First-principles data

PBEsol run on Ba4CaTe5 (R-3m), -1.5% biaxial strain in the (0001) plane finished: energy relative to the unstrained cell = 2.839 meV/atom, mean in-plane stress, positive in tension = -0.750 GPa
PBEsol run on orthorhombic barium metasilicate, +1.2% (001) biaxial strain finished: median energy of the optical transitions = 10.65 eV, energy relative to the unstrained cell = 1.590 meV/atom, mean in-plane stress, positive in tension = 1.532 GPa
AM05 run on Hf5Al2C3 (R-3m) (remark: doubtful: it includes the strain energy of another functional's geometry) finished: energy of formation = -0.80 eV per atom
r2SCAN run on La₂Ir₄GeSi₃ (P4̄m2, no. 115), -2.4% (001) biaxial strain finished: strain normal to the (001) plane = 2.493 %